DFT results

According to r2SCAN+rVV10, SrPt2As2 in I4/mmm has a density of 10.30 g/cm³, a cohesive energy of 4.80 eV/atom and a states at Fermi level of 0.381 per eV per atom.

According to r2SCAN+rVV10, Bi3RbO4Cl2 in P4/mmm has a density of 7.17 g/cm³, an energy above competing phases of 0 meV/atom and a cohesive energy of 3.84 eV/atom.

At the DFT (r2SCAN) level, Ir2ZrMg in Fm-3m shows a density of 12.76 g/cm³, an energy above competing phases of -75 meV/atom, a cohesive energy of 6.25 eV/atom and a states at Fermi level of 0.08 per eV per atom.

According to r2SCAN+rVV10, Bi2Zn2Na in I4/mmm has a density of 7.26 g/cm³, an energy above competing phases of 52 meV/atom, a cohesive energy of 2.04 eV/atom and a states at Fermi level of 0.19 per eV per atom.